Computed values

## amorphous InGaZnO4 cooled from the melt at 3 K/ps, Zn atom (bonded to 4 O; 2.71 Å from the defect) at an O vacancy (charge +2; the missing O was bonded to 1 Ga and 2 Zn; nearest metals Ga at 2.0 Å, Zn at 2.1 Å, Zn at 2.7 Å, Ga at 3.1 Å and Ga at 3.1 Å)
LAK on r2SCAN geometries results
remark: such values missed their lab check; a learned potential made the glass; the structure isn't a minimum in HSE06; includes a lasting rearrangement of the glass
⁶⁷Zn quadrupolar coupling constant C_Q: 33.6 MHz